Calculations on the reaction Ti(CH3NCH2)* → Ti* + CH3NCH2* on Si-terminated C49-TiSi2(021) (axes a < c < b) with rev-vdW-DF2 (remark: the surface itself rearranges) yield a Ti-N distance in the transition state (breaking bond) of 2.53 Å, a magnitude of the transition state's imaginary frequency (rigid slab) of 99 cm-1, a net Bader charge on the adsorbate in the transition state of -0.08 e and a zero-point correction to the forward barrier of -0.01 eV.
Calculations on the reaction TiCpNCl* → TiCpCl* + N* on N/Ti-terminated TiN(100) with rev-vdW-DF2 yield a Ti-N distance in the transition state (breaking bond) of 2.94 Å, a magnitude of the transition state's imaginary frequency (rigid slab) of 107 cm-1, a net Bader charge on the adsorbate in the transition state of -0.62 e and a zero-point correction to the forward barrier of -0.04 eV.